crystal, system, theory, remark, result
Mo(110) (clean), "band of the symmetric stretch of H bonded to B and Mo (mixed with the antisymmetric stretch of H bonded to B and Mo; the 2nd highest in wavenumber of 3 such; one mode per cell) at the reacting site after the step BH3 → BH2* + H*, slab model with a cell area of 1.1 nm²", rev-vdW-DF2, not checked against measurements; the product may have lower forms, surface-normal component of the infrared intensity per cell 0.0 km/mol
pristine Si(001)(2×1), "band of the rock of CH3 bonded to Si (mixed with the twist of SiH2 bonded to C and Ge; the higher in wavenumber of 2 such; one mode per cell) at the reacting site after the step SiH3CH3(g) → SiH2CH3* + H* (at neighbouring atoms of two dimers in one row (bare Si and bare Ge)), slab model with a cell area of 2.4 nm²", r2SCAN+rVV10, not checked against measurements; the product may have lower forms, surface-normal component of the infrared intensity per cell 0.0 km/mol
Al(111) (clean), "band of the Mo-O stretch of O bonded to Al and Mo (one mode per cell) at the reacting site after the step MoO2Cl2 → MoOCl2* + O*, slab model with a cell area of 1.1 nm²", r2SCAN+rVV10, not checked against measurements; the product may have lower forms, surface-normal component of the infrared intensity per cell 18 km/mol
hydroxylated (-111) surface of monoclinic HfO2 with 2.3 terminal OH/nm² and 2.3 bridging OH/nm², "band of the bend of OH bonded to two Hf (the 2nd highest in wavenumber of 3 such; one mode per cell) at the reacting site after the step O-H* + HfBr4 → O-HfBr3* + HBr, slab model with a cell area of 1.3 nm²", r2SCAN+rVV10, not checked against measurements; the product may have lower forms, surface-normal component of the infrared intensity per cell 16 km/mol
Rh(111) (clean), "band of the symmetric Rh-O stretch of O bonded to C and three Rh (mixed with the motion of the slab's own bonds; skeletal bend at Rh bonded to O and 9 Rh; one mode per cell) at the reacting site before the step OMe* → O* + CH3* (earlier: OMe is adsorbed alone), slab model with a cell area of 1.0 nm²", PBEsol, not checked against measurements, surface-normal component of the infrared intensity per cell 0.8 km/mol
"hydroxylated α-Al2O3(0001), with 15.3 bridging OH per nm²", "band of the rock of CH3 bonded to Si (mixed with the antisymmetric Si-C stretch of CH3 bonded to Si; the 3rd highest in wavenumber of 3 such; 2 modes per cell) at the reacting site before the step O-SiMe3* + Al2Me6 → O-Al2Me5* + SiMe4 (earlier: SiMe3(NMe2) binds at O-H and loses NMe2 as HNMe2), 1.4 nm² cell", PBEsol, not checked against measurements, surface-normal component of the infrared intensity per cell 3.8 km/mol
Ru(0001) (clean), "band of the antisymmetric deformation of CH3 bonded to N (2 modes per cell) at the reacting site after the step NMe2* → NMe* + CH3* (earlier: NMe2 is adsorbed alone), slab model with a cell area of 1.0 nm²", r2SCAN+rVV10, not checked against measurements; the product may have lower forms, surface-normal component of the infrared intensity per cell 0.0 km/mol
"hydroxylated anatase TiO2(001), with 4.7 terminal OH per nm²", "band of the O-H stretch of OH bonded to Ti (one mode per cell), 1.3 nm² cell", rev-vdW-DF2, not checked against measurements; the real surface's full reconstruction is left out, surface-normal component of the infrared intensity per cell 70 km/mol
"bare Ge(100), with buckled dimers (p(2×2))", "band of the symmetric Hf-N stretch of N bonded to two C and Hf (mixed with the rock of CH3 bonded to N; symmetric N-C stretch of CH3 bonded to N; one mode per cell) at the reacting site after the step Hf(NMe2)4 → Hf(NMe2)3* + NMe2*, 1.3 nm² cell", rev-vdW-DF2, not checked against measurements; the product may have lower forms, surface-normal component of the infrared intensity per cell 4.9 km/mol
α-cristobalite SiO2(101) surface with 4.9 single silanol groups per nm², "band of the Hf-Cl stretch of Cl bonded to Hf (2 modes per cell) at the reacting site after the step O-HfCl3* + H2O2 → O-HfCl2(OOH)* + HCl (earlier: HfCl4 binds at O-H and loses Cl as HCl), slab model with a cell area of 1.6 nm²", r2SCAN+rVV10, "not checked against measurements; the product may have lower forms; less sure, as it couples to atoms that were held", surface-normal component of the infrared intensity per cell 41 km/mol
"hydroxylated monoclinic ZrO2(001), with 7.5 bridging OH per nm²", "band of the bend of OH bonded to two Zr (the 2nd highest in wavenumber of 3 such; 3 modes per cell) at the reacting site before the step O-H* + MoO2Cl2 → O-MoO2Cl* + HCl, 1.1 nm² cell", PBEsol, not checked against measurements, surface-normal component of the infrared intensity per cell 62 km/mol
W(110) (clean), "band of the symmetric Ru-C stretch of CH bonded to two C and Ru (mixed with the symmetric W-Ru stretch of Ru bonded to five C and four W; one mode per cell) at the reacting site after the step RuCp2 → Ru(C5H5)* + C5H5*, slab model with a cell area of 1.1 nm²", r2SCAN+rVV10, not checked against measurements; the product may have lower forms, surface-normal component of the infrared intensity per cell 0.3 km/mol
(0001) face of beta-Si3N4 carrying 6.0 NH2 sites and 6.0 NH sites per nm², "band of the scissor of NH2 bonded to Hf and Si (mixed with the scissor of NH2 bonded to Hf; 3 modes per cell) at the reacting site before the step N-HfCl(NH2)2* + NH3 → N-Hf(NH2)3* + HCl (earlier: HfCl4 binds at N-H and loses Cl as HCl, then NH3 replaces the grafted group's Cl with NH2, releasing HCl (twice)), slab model with a cell area of 1.5 nm²", r2SCAN+rVV10, not checked against measurements, surface-normal component of the infrared intensity per cell 20 km/mol
zincblende ZnS(110) surface with one H2S adsorbed per surface Zn atom and 1/3 of the molecules dissociated to SH + H, "band of the wag of SH2 bonded to Zn (mixed with the rock of SH2 bonded to Zn; the higher in wavenumber of 2 such; one mode per cell) at the reacting site before the step S-H* + SiMe3(NMe2) → S-SiMe3* + HNMe2, slab model with a cell area of 1.2 nm²", PBEsol, "not checked against measurements; rough, from few k-points", IR intensity per cell summed over both in-plane directions 16 km/mol
hexagonal La2O3(0001) hydroxylated to 10.0 OH groups per nm², "band of the antisymmetric La-O stretch of O bonded to Hf and three La (mixed with the Hf-O stretch of OH bonded to Hf and two La; skeletal bend at La bonded to eight O; one mode per cell) at the reacting site after the step O-H* + HfCl4 → O-HfCl3* + HCl, slab model with a cell area of 1.2 nm²", r2SCAN+rVV10, not checked against measurements; one of several forms of this termination; the product may have lower forms, surface-normal component of the infrared intensity per cell 0.1 km/mol
"NH2/H-terminated GaN(10-10) (one NH2 on each surface Ga, one H on each surface N)", "band of the umbrella of CH3 bonded to Si (3 modes per cell) at the reacting site after the step N-H* + SiMe3(NMe2) → N-SiMe3* + HNMe2, slab model with a cell area of 1.0 nm²", PBEsol, "not checked against measurements; another conformer than in r2SCAN+rVV10; the product may have lower forms; rough, from few k-points", IR intensity per cell summed over both in-plane directions 110 km/mol